Relaxed structures from a DFT study of the solute Sn on the (111) surface of Co (Fm-3m); unreconstructed, with the B step (close-packed, with a triangular microfacet), on the vicinal (332) surface with terraces 11.3 Å wide, one Sn per 7.3 Å of step

They can include metastable forms, forms that only their symmetry keeps from distorting, and reference structures, such as a clean host or a free molecule. Many lattices were held, and may come from another functional.

A slab (80 Co and 1 Sn atoms, net moment 132.2 μB), relaxed in PBEsol with the first 39 atoms held:
81
Lattice="7.3446 0 0 0 11.4832 0 0 0 23.6" pbc="T T F"
Co 1.224 7.307 5.502
Co 3.672 7.307 5.502
Co 6.121 7.307 5.502
Co 0 9.395 5.871
Co 2.448 9.395 5.871
Co 4.896 9.395 5.871
Co 1.224 0 6.24
Co 3.672 0 6.24
Co 6.121 0 6.24
Co 0 2.088 6.609
Co 2.448 2.088 6.609
Co 4.896 2.088 6.609
Co 1.224 4.176 6.978
Co 3.672 4.176 6.978
Co 6.121 4.176 6.978
Co 0 6.264 7.347
Co 2.448 6.264 7.347
Co 4.896 6.264 7.347
Co 1.224 8.351 7.716
Co 3.672 8.351 7.716
Co 6.121 8.351 7.716
Co 0 10.439 8.086
Co 2.448 10.439 8.086
Co 4.896 10.439 8.086
Co 1.224 1.044 8.455
Co 3.672 1.044 8.455
Co 6.121 1.044 8.455
Co 0 3.132 8.824
Co 2.448 3.132 8.824
Co 4.896 3.132 8.824
Co 1.224 5.22 9.193
Co 3.672 5.22 9.193
Co 6.121 5.22 9.193
Co 0 7.307 9.562
Co 2.448 7.307 9.562
Co 4.896 7.307 9.562
Co 1.224 9.395 9.931
Co 3.672 9.395 9.931
Co 6.121 9.395 9.931
Co 0 11.481 10.299
Co 2.439 11.476 10.311
Co 4.906 11.476 10.311
Co 1.223 2.094 10.668
Co 3.672 2.088 10.662
Co 6.122 2.094 10.668
Co 0 4.196 11.045
Co 2.45 4.194 11.048
Co 4.895 4.194 11.048
Co 1.223 6.281 11.421
Co 3.672 6.282 11.416
Co 6.121 6.281 11.421
Co 0 8.354 11.806
Co 2.447 8.356 11.798
Co 4.898 8.356 11.798
Co 1.228 10.447 12.16
Co 3.672 10.443 12.157
Co 6.116 10.447 12.16
Co 0 1.037 12.524
Co 2.449 1.045 12.523
Co 4.896 1.045 12.523
Co 1.224 3.137 12.884
Co 3.672 3.13 12.883
Co 6.12 3.137 12.884
Co 0 5.226 13.284
Co 2.45 5.244 13.289
Co 4.895 5.244 13.289
Co 1.256 7.256 13.605
Co 3.672 7.309 13.593
Co 6.089 7.256 13.605
Co 2.5 9.406 13.951
Co 4.845 9.406 13.951
Co 3.672 0.02 14.32
Co 1.255 0.05 14.333
Co 6.09 0.05 14.333
Sn 0 9.287 14.616
Co 0 2.098 14.671
Co 2.45 2.086 14.672
Co 4.894 2.086 14.672
Co 1.226 4.124 14.994
Co 3.672 4.132 14.987
Co 6.119 4.124 14.994

A slab (80 Co and 1 Sn atoms, net moment 131.4 μB), relaxed in PBEsol with the first 39 atoms held:
81
Lattice="7.3446 0 0 0 11.4832 0 0 0 23.6" pbc="T T F"
Co 1.224 7.307 5.502
Co 3.672 7.307 5.502
Co 6.121 7.307 5.502
Co 0 9.395 5.871
Co 2.448 9.395 5.871
Co 4.896 9.395 5.871
Co 1.224 0 6.24
Co 3.672 0 6.24
Co 6.121 0 6.24
Co 0 2.088 6.609
Co 2.448 2.088 6.609
Co 4.896 2.088 6.609
Co 1.224 4.176 6.978
Co 3.672 4.176 6.978
Co 6.121 4.176 6.978
Co 0 6.264 7.347
Co 2.448 6.264 7.347
Co 4.896 6.264 7.347
Co 1.224 8.351 7.716
Co 3.672 8.351 7.716
Co 6.121 8.351 7.716
Co 0 10.439 8.086
Co 2.448 10.439 8.086
Co 4.896 10.439 8.086
Co 1.224 1.044 8.455
Co 3.672 1.044 8.455
Co 6.121 1.044 8.455
Co 0 3.132 8.824
Co 2.448 3.132 8.824
Co 4.896 3.132 8.824
Co 1.224 5.22 9.193
Co 3.672 5.22 9.193
Co 6.121 5.22 9.193
Co 0 7.307 9.562
Co 2.448 7.307 9.562
Co 4.896 7.307 9.562
Co 1.224 9.395 9.931
Co 3.672 9.395 9.931
Co 6.121 9.395 9.931
Co 0 0.006 10.293
Co 2.449 0.008 10.293
Co 4.896 0.008 10.293
Co 1.224 2.1 10.672
Co 3.672 2.105 10.671
Co 6.121 2.1 10.672
Co 0 4.179 11.034
Co 2.445 4.204 11.085
Co 4.9 4.204 11.085
Co 1.253 6.305 11.396
Co 3.672 6.28 11.446
Co 6.091 6.305 11.396
Co 0 8.361 11.801
Co 2.459 8.377 11.789
Co 4.886 8.377 11.789
Co 3.672 10.45 12.143
Co 1.223 10.444 12.153
Co 6.122 10.444 12.153
Co 0 1.037 12.518
Co 2.446 1.035 12.52
Co 4.899 1.035 12.52
Co 1.258 3.082 12.918
Co 3.672 3.127 12.917
Co 6.087 3.082 12.918
Co 2.521 5.243 13.374
Co 4.824 5.243 13.374
Sn 0 5.332 13.562
Co 3.672 7.354 13.599
Co 1.293 7.472 13.615
Co 6.052 7.472 13.615
Co 2.459 9.445 13.947
Co 4.885 9.445 13.947
Co 0 9.441 13.959
Co 1.22 11.48 14.318
Co 3.672 11.475 14.314
Co 6.124 11.48 14.318
Co 0 2.041 14.687
Co 2.465 2.014 14.699
Co 4.88 2.014 14.699
Co 3.672 4.031 15.063
Co 1.314 3.928 15.185
Co 6.03 3.928 15.185

A slab (80 Co and 1 Sn atoms, net moment 131.9 μB), relaxed in PBEsol with the first 39 atoms held:
81
Lattice="7.3446 0 0 0 11.4832 0 0 0 23.6" pbc="T T F"
Co 1.224 7.307 5.502
Co 3.672 7.307 5.502
Co 6.121 7.307 5.502
Co 0 9.395 5.871
Co 2.448 9.395 5.871
Co 4.896 9.395 5.871
Co 1.224 0 6.24
Co 3.672 0 6.24
Co 6.121 0 6.24
Co 0 2.088 6.609
Co 2.448 2.088 6.609
Co 4.896 2.088 6.609
Co 1.224 4.176 6.978
Co 3.672 4.176 6.978
Co 6.121 4.176 6.978
Co 0 6.264 7.347
Co 2.448 6.264 7.347
Co 4.896 6.264 7.347
Co 1.224 8.351 7.716
Co 3.672 8.351 7.716
Co 6.121 8.351 7.716
Co 0 10.439 8.086
Co 2.448 10.439 8.086
Co 4.896 10.439 8.086
Co 1.224 1.044 8.455
Co 3.672 1.044 8.455
Co 6.121 1.044 8.455
Co 0 3.132 8.824
Co 2.448 3.132 8.824
Co 4.896 3.132 8.824
Co 1.224 5.22 9.193
Co 3.672 5.22 9.193
Co 6.121 5.22 9.193
Co 0 7.307 9.562
Co 2.448 7.307 9.562
Co 4.896 7.307 9.562
Co 1.224 9.395 9.931
Co 3.672 9.395 9.931
Co 6.121 9.395 9.931
Co 0.003 0.005 10.296
Co 2.446 0.005 10.296
Co 4.896 0.003 10.294
Co 1.224 2.107 10.685
Co 3.671 2.096 10.668
Co 6.122 2.096 10.668
Co 0.002 4.202 11.063
Co 2.446 4.202 11.063
Co 4.896 4.193 11.055
Co 1.224 6.288 11.418
Co 3.669 6.278 11.436
Co 6.124 6.278 11.436
Co 2.45 8.356 11.809
Co 4.896 8.354 11.807
Co 7.343 8.356 11.809
Co 1.224 10.437 12.161
Co 3.672 10.437 12.162
Co 6.121 10.437 12.162
Co 0.001 1.039 12.531
Co 2.448 1.039 12.531
Co 4.896 1.039 12.522
Co 1.224 3.127 12.889
Co 3.677 3.126 12.882
Co 6.116 3.126 12.882
Co 4.896 5.239 13.29
Co 2.458 5.258 13.271
Co 7.334 5.258 13.271
Co 1.224 7.318 13.602
Co 3.678 7.323 13.61
Co 6.115 7.323 13.61
Co 0 9.406 13.955
Co 2.448 9.406 13.955
Co 4.896 9.406 13.954
Co 3.671 0 14.317
Co 6.121 0 14.317
Co 1.224 11.469 14.317
Co 2.457 2.047 14.681
Co 7.336 2.047 14.681
Co 4.896 2.063 14.671
Co 3.734 4.112 14.997
Co 6.059 4.112 14.997
Sn 1.224 4.313 15.47

A slab (81 Co and 1 Sn atoms, net moment 133.6 μB), relaxed in PBEsol with the first 39 atoms held:
82
Lattice="7.3446 0 0 0 11.4832 0 0 0 23.6" pbc="T T F"
Co 1.224 7.307 5.502
Co 3.672 7.307 5.502
Co 6.121 7.307 5.502
Co 0 9.395 5.871
Co 2.448 9.395 5.871
Co 4.896 9.395 5.871
Co 1.224 0 6.24
Co 3.672 0 6.24
Co 6.121 0 6.24
Co 0 2.088 6.609
Co 2.448 2.088 6.609
Co 4.896 2.088 6.609
Co 1.224 4.176 6.978
Co 3.672 4.176 6.978
Co 6.121 4.176 6.978
Co 0 6.264 7.347
Co 2.448 6.264 7.347
Co 4.896 6.264 7.347
Co 1.224 8.351 7.716
Co 3.672 8.351 7.716
Co 6.121 8.351 7.716
Co 0 10.439 8.086
Co 2.448 10.439 8.086
Co 4.896 10.439 8.086
Co 1.224 1.044 8.455
Co 3.672 1.044 8.455
Co 6.121 1.044 8.455
Co 0 3.132 8.824
Co 2.448 3.132 8.824
Co 4.896 3.132 8.824
Co 1.224 5.22 9.193
Co 3.672 5.22 9.193
Co 6.121 5.22 9.193
Co 0 7.307 9.562
Co 2.448 7.307 9.562
Co 4.896 7.307 9.562
Co 1.224 9.395 9.931
Co 3.672 9.395 9.931
Co 6.121 9.395 9.931
Co 0.001 0.004 10.298
Co 2.448 0.004 10.297
Co 4.895 0.004 10.298
Co 1.224 2.098 10.669
Co 3.673 2.098 10.669
Co 6.121 2.098 10.668
Co 2.448 4.197 11.049
Co 0 4.203 11.061
Co 4.897 4.203 11.061
Co 1.222 6.284 11.43
Co 3.674 6.284 11.43
Co 6.121 6.282 11.423
Co 2.448 8.36 11.811
Co 4.902 8.366 11.797
Co 7.339 8.366 11.797
Co 1.228 10.439 12.169
Co 3.668 10.439 12.169
Co 6.121 10.447 12.163
Co 0 1.037 12.526
Co 2.448 1.04 12.528
Co 4.897 1.037 12.526
Co 1.223 3.131 12.893
Co 3.674 3.131 12.893
Co 6.121 3.136 12.896
Co 2.448 5.217 13.246
Co 4.901 5.24 13.303
Co 7.341 5.24 13.303
Co 1.201 7.347 13.606
Co 3.696 7.347 13.606
Co 6.121 7.328 13.591
Co 2.448 9.399 13.978
Co 4.9 9.415 13.953
Co 7.341 9.415 13.953
Co 1.226 0.002 14.318
Co 3.67 0.002 14.318
Co 6.121 0.005 14.32
Co 0 2.067 14.68
Co 2.448 2.078 14.687
Co 4.896 2.067 14.68
Co 1.21 4.103 15.02
Co 3.686 4.103 15.02
Co 6.121 4.099 15.012
Sn 2.448 6.353 15.666

A slab (81 Co and 1 Sn atoms, net moment 133.6 μB), relaxed in PBEsol with the first 39 atoms held:
82
Lattice="7.3446 0 0 0 11.4832 0 0 0 23.6" pbc="T T F"
Co 1.224 7.307 5.502
Co 3.672 7.307 5.502
Co 6.121 7.307 5.502
Co 0 9.395 5.871
Co 2.448 9.395 5.871
Co 4.896 9.395 5.871
Co 1.224 0 6.24
Co 3.672 0 6.24
Co 6.121 0 6.24
Co 0 2.088 6.609
Co 2.448 2.088 6.609
Co 4.896 2.088 6.609
Co 1.224 4.176 6.978
Co 3.672 4.176 6.978
Co 6.121 4.176 6.978
Co 0 6.264 7.347
Co 2.448 6.264 7.347
Co 4.896 6.264 7.347
Co 1.224 8.351 7.716
Co 3.672 8.351 7.716
Co 6.121 8.351 7.716
Co 0 10.439 8.086
Co 2.448 10.439 8.086
Co 4.896 10.439 8.086
Co 1.224 1.044 8.455
Co 3.672 1.044 8.455
Co 6.121 1.044 8.455
Co 0 3.132 8.824
Co 2.448 3.132 8.824
Co 4.896 3.132 8.824
Co 1.224 5.22 9.193
Co 3.672 5.22 9.193
Co 6.121 5.22 9.193
Co 0 7.307 9.562
Co 2.448 7.307 9.562
Co 4.896 7.307 9.562
Co 1.224 9.395 9.931
Co 3.672 9.395 9.931
Co 6.121 9.395 9.931
Co 0.001 0.002 10.297
Co 2.447 0.002 10.297
Co 4.896 0.002 10.303
Co 1.224 2.095 10.67
Co 3.673 2.092 10.672
Co 6.12 2.092 10.672
Co 0 4.199 11.058
Co 2.448 4.199 11.058
Co 4.896 4.199 11.056
Co 1.224 6.278 11.44
Co 3.673 6.279 11.43
Co 6.12 6.279 11.43
Co 0.003 8.348 11.798
Co 2.446 8.348 11.798
Co 4.896 8.357 11.809
Co 1.224 10.438 12.166
Co 3.677 10.448 12.154
Co 6.116 10.448 12.154
Co 2.455 1.043 12.522
Co 4.896 1.035 12.544
Co 7.337 1.043 12.522
Co 1.224 3.136 12.896
Co 3.674 3.137 12.896
Co 6.118 3.137 12.896
Co 4.896 5.244 13.3
Co 0 5.251 13.304
Co 2.448 5.251 13.304
Co 1.224 7.332 13.637
Co 3.67 7.321 13.608
Co 6.122 7.321 13.608
Co 2.483 9.391 13.939
Co 7.31 9.391 13.939
Co 4.896 9.41 13.953
Co 1.224 0.037 14.315
Co 3.663 11.473 14.337
Co 6.13 11.473 14.337
Co 2.449 2.07 14.681
Co 4.896 2.069 14.683
Co 7.343 2.07 14.681
Co 1.224 4.112 14.995
Co 3.673 4.114 14.996
Co 6.12 4.114 14.996
Sn 1.224 9.727 16.142

A slab (81 Co and 1 Sn atoms, net moment 133.7 μB), relaxed in PBEsol with the first 39 atoms held:
82
Lattice="7.3446 0 0 0 11.4832 0 0 0 23.6" pbc="T T F"
Co 1.224 7.307 5.502
Co 3.672 7.307 5.502
Co 6.121 7.307 5.502
Co 0 9.395 5.871
Co 2.448 9.395 5.871
Co 4.896 9.395 5.871
Co 1.224 0 6.24
Co 3.672 0 6.24
Co 6.121 0 6.24
Co 0 2.088 6.609
Co 2.448 2.088 6.609
Co 4.896 2.088 6.609
Co 1.224 4.176 6.978
Co 3.672 4.176 6.978
Co 6.121 4.176 6.978
Co 0 6.264 7.347
Co 2.448 6.264 7.347
Co 4.896 6.264 7.347
Co 1.224 8.351 7.716
Co 3.672 8.351 7.716
Co 6.121 8.351 7.716
Co 0 10.439 8.086
Co 2.448 10.439 8.086
Co 4.896 10.439 8.086
Co 1.224 1.044 8.455
Co 3.672 1.044 8.455
Co 6.121 1.044 8.455
Co 0 3.132 8.824
Co 2.448 3.132 8.824
Co 4.896 3.132 8.824
Co 1.224 5.22 9.193
Co 3.672 5.22 9.193
Co 6.121 5.22 9.193
Co 0 7.307 9.562
Co 2.448 7.307 9.562
Co 4.896 7.307 9.562
Co 1.224 9.395 9.931
Co 3.672 9.395 9.931
Co 6.121 9.395 9.931
Co 0 0.003 10.298
Co 2.448 0.001 10.302
Co 4.896 0.001 10.302
Co 1.224 2.095 10.67
Co 3.672 2.095 10.668
Co 6.121 2.095 10.67
Co 0 4.2 11.057
Co 2.447 4.198 11.057
Co 4.898 4.198 11.057
Co 1.226 6.28 11.432
Co 3.672 6.28 11.431
Co 6.118 6.28 11.432
Co 0 8.349 11.796
Co 2.449 8.355 11.808
Co 4.896 8.355 11.808
Co 1.227 10.437 12.16
Co 3.672 10.436 12.165
Co 6.117 10.437 12.16
Co 0 1.045 12.528
Co 2.453 1.043 12.52
Co 4.892 1.043 12.52
Co 1.224 3.137 12.896
Co 3.672 3.141 12.895
Co 6.121 3.137 12.896
Co 2.449 5.248 13.304
Co 4.895 5.248 13.304
Co 0 5.25 13.304
Co 1.223 7.324 13.612
Co 3.672 7.329 13.602
Co 6.122 7.324 13.612
Co 0 9.384 13.947
Co 2.441 9.41 13.969
Co 4.903 9.41 13.969
Co 1.243 0.009 14.317
Co 3.672 -0.001 14.319
Co 6.102 0.009 14.317
Co 0 2.059 14.696
Co 2.449 2.068 14.68
Co 4.896 2.068 14.68
Co 1.224 4.111 14.995
Co 3.672 4.114 14.996
Co 6.121 4.111 14.995
Sn 0 10.425 16.289
